Simulation summary

Task: estimate the r2SCAN+rVV10 with HSE06 band edges result for the hexagonal Si₃N₄ (101̄0)/monoclinic Ba₂Bi₂O₅ (101̄) heterojunction, coincidence cell 2.
Answer: valence offset (film less substrate) 0.603 eV and conduction offset (film less substrate) 3.67 eV

Task: estimate the r2SCAN+rVV10 with HSE06 band edges result for Pnna BiTaO4(110) on P63/mmc BN(0001).
Answer: valence offset (film less substrate) -0.821 eV and conduction offset (film less substrate) -2.12 eV